First-principles data

At the DFT (r2SCAN) level, K3Nb3O6(BO3)2 (P31m) shows a shear modulus G of 49 GPa and an elastic modulus of 130 GPa. According to DFT (r2SCAN), tetragonal Sc4P3S (No. 139) has a shear modulus G of 75 GPa and an elastic modulus of 181 GPa. At the DFT (r2SCAN) level, orthorhombic NaBa4Cd3 (No. 47) shows a shear modulus G of 10 GPa and an elastic modulus of 25 GPa. When SrTiO3 (Pm-3m) is measured, the shear modulus is 116.8 GPa and the Young's modulus is 267 GPa. At the r2SCAN+U level, cubic SrTiO3 shows a shear modulus G of 122 GPa and an elastic modulus of 301 GPa. At the DFT (r2SCAN) level, orthorhombic ScO (No. 59) shows a shear modulus G of 59 GPa and an elastic modulus of 155 GPa. According to DFT (r2SCAN), tetragonal ZnAl2SnP4 (No. 121) has a shear modulus G of 47 GPa and an elastic modulus of 119 GPa. According to DFT (PBEsol), LaNi4P3 (P4/mmm) has a shear modulus G of 42 GPa and an elastic modulus of 113 GPa. According to DFT (r2SCAN), rhombohedral HgGa4As4Se (No. 160) has a shear modulus G of 38 GPa and an elastic modulus of 97 GPa. According to DFT (PBEsol), Mo2Co3Si Laves phase has a shear modulus G of 159 GPa and an elastic modulus of 404 GPa. At the r2SCAN+rVV10 level, ZrTa2N (P4/nmm) shows a shear modulus G of 85 GPa and an elastic modulus of 225 GPa. According to DFT (r2SCAN), tetragonal ScAl2 (No. 141) has a shear modulus G of 56 GPa and an elastic modulus of 137 GPa. At the r2SCAN+rVV10 level, tetragonal CdIn2SnAs4 (No. 121) shows a shear modulus G of 27 GPa and an elastic modulus of 70 GPa. According to DFT (r2SCAN), trigonal Ti2C (No. 166) (no spin) has a shear modulus G of 68.9 GPa and an elastic modulus of 178 GPa. At the r2SCAN+rVV10 level, trigonal InSnS3 (No. 162) shows a shear modulus G of 11 GPa and an elastic modulus of 29 GPa. At the r2SCAN+rVV10 level, SrAg2SiSe4 (I222) shows a shear modulus G of 17 GPa and an elastic modulus of 46 GPa. At the r2SCAN+rVV10 level, trigonal Sn2Sb2Te4S (No. 164) shows a shear modulus G of 23 GPa and an elastic modulus of 57 GPa.